Computed values

We ran PBEsol+DMFT at 600 K on CrNb8O7Ti (P4/mmm, tetragonal) (double counting: following, bands: pbesol, kelvin: 600) and found that its magnetic ions' share of the states at the poorer edge of the gap by DMFT, taken as 0 if there is no gap or a wide band sets it is 0.00 %.
We ran r²SCAN+DMFT at 600 K with a fixed double counting on AlMn3NbZr (P-3m1, trigonal) (double counting: fixed, bands: r2scan, kelvin: 600) and found that its magnetic ions' share of the states at the poorer edge of the gap by DMFT, taken as 0 if there is no gap or a wide band sets it is 0.00 %.
We ran PBEsol+DMFT at 600 K with a fixed double counting on Co5NiGe3 (Pnma) (double counting: fixed, bands: pbesol, kelvin: 600) and found that its magnetic ions' share of the states at the poorer edge of the gap by DMFT, taken as 0 if there is no gap or a wide band sets it is 0.00 %.
We ran r²SCAN+DMFT at 600 K with a fixed double counting on Co2PdSn2 (I4/mmm, tetragonal) (double counting: fixed, bands: r2scan, kelvin: 600) and found that its magnetic ions' share of the states at the poorer edge of the gap by DMFT, taken as 0 if there is no gap or a wide band sets it is 0.00 %.